- CoGa2Mn in P4/mmm: r²SCAN theoretical density 8.22 g/cc, energy relative to the most stable decomposition products 49 meV atom⁻¹, cohesive energy 3.59 eV per atom, density of states at the Fermi energy 0.40 per eV per atom
- Ga in Immm: r²SCAN formation energy from the elements 0.04 eV per atom
- pyrite-type N2Si: r²SCAN+rVV10 V/N 7.3 Å³ per atom
- CrF2MnO in P1: r²SCAN+U maximum magnetic moment on an individual atom 4.26 μB, μ_0M_s 0.00 T, E(lowest non-FM order) − E(FM) -125 meV per magnetic atom
- AsLiSn in R-3m: r²SCAN+rVV10 theoretical density 5.06 g/cc, energy relative to the most stable decomposition products -1 meV atom⁻¹, cohesive energy 3.14 eV per atom, density of states at the Fermi energy 0.04 per eV per atom
- Co2MoPt in I-4m2: r²SCAN bulk modulus 234 GPa
- Fe2O9Sb2Sc2 in Pbam: r²SCAN+U+rVV10 magnetic moment 0.00 μB per atom
- As4GeSn2 in P6_3/mmc: r²SCAN+rVV10 V/N 22.6 Å³ per atom
- Mg5SiP2 in R-3m: r²SCAN+rVV10 magnetic moment 0.00 μB per atom
- AsCa2F5MnSr in P6_3mc: r²SCAN+U magnetic moment 0.00 μB per atom
- BiSnF5 in P4mm: r²SCAN+rVV10 formation energy from the elements -2.47 eV per atom
- C2Co2PrTh in P-4m2: r²SCAN V/N 16.9 Å³ per atom
- Mn7Ir2Ga in I41/amd: r²SCAN formation energy from the elements -0.30 eV per atom
- OsTa in P4_2/n: a learned potential, on a structure that the potential relaxed and DFT didn't MLIP-relaxed volume (no DFT relaxation) 16.60 Å³ per atom, formation energy from a machine-learning potential on its own relaxed structure without DFT relaxation -0.157 eV per atom, ΔE_MLIP vs. competing phases (MLIP-relaxed, not DFT-relaxed) 190 meV atom⁻¹
- As4MgSb2Zn2 in C2/m: r²SCAN+rVV10 magnetic moment 0.00 μB per atom
- BGeMnO5 in Pnnm: r²SCAN+U theoretical direct gap Eg^dir 2.37 eV